DFT results

formula  case  theory  remark  result
MgCp2 adsorbed on amorphous SiO2 with 4.1 Si-CH3 per nm²  coverage 0.69 × 10¹⁴ cm⁻², molecular state  r2SCAN+rVV10  one small patch, and a learned potential made the glass  shortest nonbonded Mg···H distance between adsorbate Mg and surface H 3.18 Å; largest-magnitude change in Mg-C bond length on adsorption (signed) 0.044 Å
amorphous InGaZnO4  In atom (bonded to 5 O; 3.89 Å from the defect) at an O vacancy (charge +2; the missing O was bonded to 2 In and 1 Zn; nearest metals In at 1.9 Å, In at 2.3 Å, Zn at 2.4 Å, Ga at 3.4 Å and Ga at 3.5 Å)  r²SCAN  such values missed their lab check, which had only other elements; a learned potential made the glass; includes a lasting rearrangement of the glass  ¹¹⁵In quadrupole coupling C_Q (eQV_zz/h) 123 MHz; quadrupolar asymmetry 0.80
w-AlN(0001) capacitor (Ni(111) electrodes, shorted, V = 0)  single-domain film of 8 cation layers, abrupt interfaces, fcc-Ni coherently strained to the film  r2SCAN+rVV10  the same calculation in HSE06 missed its lab check  Φn (P pointing away from the interface) 2.94 eV; Schottky barrier for electrons ΦBn (P toward the contact) 3.17 eV; Φp (P pointing away from the interface) 1.99 eV; Schottky barrier for holes ΦBp (P toward the contact) 1.76 eV
thermal ALD of Ni2Si on Ni-terminated δ-Ni2Si(100) (axes b < a < c) from Ni(CH2CHCH2)Cp, then Si2Cl6, then H2  doses: 10 Pa for 2 s then 100 Pa for 10 s then 100 Pa for 10 s, with 5 s purges  a mean-field microkinetic model on rev-vdW-DF2 (worse than guessing on published processes)  this model missed its lab check; growth from the precursor alone may be false; the precursor already loosens a ligand as it lands; the model has no sink for the precursor's carbon, so any that stays limits growth; self-limited growth; the amount may depend on the film's assumed reach  net per-cycle Ni growth at 200 °C 2.5 atoms/nm²; net per-cycle Si growth at 200 °C 1.2 atoms/nm²; net per-cycle Ni growth at 300 °C 2.5 atoms/nm²; net per-cycle Si growth at 300 °C 1.3 atoms/nm²; net per-cycle Ni growth at 400 °C 3.0 atoms/nm²; net per-cycle Si growth at 400 °C 1.5 atoms/nm²
wurtzite AlN with Zn on 16.7% of the cation sites and Ti on 16.7% of the cation sites  (0001) film at -1% biaxial strain, one quasi-random Al32Zn8Ti8N48 cell  r2SCAN+rVV10  -  ECN of N 3.9; average bond distance of N to its bonded neighbors 1.903 Å
gaseous In(SiH3)  name: (silyl)indium  ωB97M-V//ωB97X-D3(BJ)  -  r_rms (ionized orbital, vertical ionization) 2.2 Å
amorphous Ta2O5 with 4.7 OH per nm²  tricarbonyl(trimethylenemethane)ruthenium adsorbed on a full inhibitor layer of ethanol (bound by EtOH + OH* → C2H5O* + H2O; 4.7 per nm²), less one molecule per cell,, 1.27 nm² cell  optB88-vdW//r2SCAN+rVV10  not checked against measurements; one patch of a glass that a learned potential made; the slab has a lower form  adsorption energy for molecular (undissociated) adsorption, negative if favourable -0.80 eV
Si₄₄N₆₂H₂₆ model of a-SiN:H with 20% hydrogen content  reaction Si-H + H2S → Si-SH + H2 of one molecule with one Si-H bond, arithmetic mean across 3 typical bonds  rev-vdW-DF2 on r2SCAN+rVV10 geometries  barely checked against measurements; the glass is a bond-switching model; probably about 0.2 eV too low, to judge by coupled cluster on molecules  reaction barrier measured from the free molecule and the empty glass 1.96 eV